Simulation summary

Crystal & Case & Method & Remark & Result \\
\hline
otherwise H-passivated Si(001)-(2×1) surface & band of the Si-H stretch of SiH3 bonded to C (2 modes per cell) at the reacting site after the step Si2H6(g) → SiH3* + SiH3* (at the two atoms of one dimer (bare Si and bare C)), cell area 2.4 nm² & rev-vdW-DF2 & not checked against measurements; the product may have lower forms & surface-normal component of the infrared intensity per cell 35 km/mol \\
α-cristobalite SiO2(101) with 4.9 single silanols per nm² & band of the rock of CH3 bonded to N (mixed with the antisymmetric deformation of CH3 bonded to N; the highest in wavenumber of 3 such; 3 modes per cell) at the reacting site after the step Mg-O-H* + Hf(NMe2)4 → Mg-O-Hf(NMe2)3* + HNMe2 (earlier: MgCp2 binds at O-H and loses Cp as CpH, then H2O replaces the grafted group's Cp with OH, releasing CpH), 1.6 nm² cell & GGA-PBEsol & not checked against measurements; the product may have lower forms; rough, from few k-points & total in-plane IR intensity per cell (both components added) 92 km/mol \\
β-Si3N4(0001) with surface densities of 6.0 nm⁻² for NH2 and 6.0 nm⁻² for NH & band of the twist of NH2 bonded to Hf and Si (mixed with the rock of NH2 bonded to Hf and Si; the lower in wavenumber of 2 such; one mode per cell) at the reacting site after the step N-H* + N-HfCl3* → (N)2HfCl2* + HCl (earlier: HfCl4 binds at N-H and loses Cl as HCl), cell area 1.5 nm² & r²SCAN+rVV10 & not checked against measurements; the product may have lower forms & surface-normal component of the infrared intensity per cell 0.7 km/mol \\